Calculated properties

tetragonal Cs1 F1 H2 K1 Na1 (I4mm)
functional: SevenNet-0 (machine-learned potential)
remark: doubtful: the cell and its end members may not have kept one structure
ΔH_mix relative to CsNa2H2F (Immm) and CsK2H2F (Immm): -4.650 meV atom⁻¹

Cs2KNa3H4F2 (C2)
functional: DFT (PBEsol)
remark: doubtful: the cell and its end members may not have kept one structure
ΔH_mix relative to CsNa2H2F (Immm) and CsK2H2F (Immm): 11.86 meV atom⁻¹

Cs2K3NaH4F2 (C2)
functional: DFT (PBEsol)
remark: doubtful: the cell and its end members may not have kept one structure
ΔH_mix relative to CsNa2H2F (Immm) and CsK2H2F (Immm): 9.937 meV atom⁻¹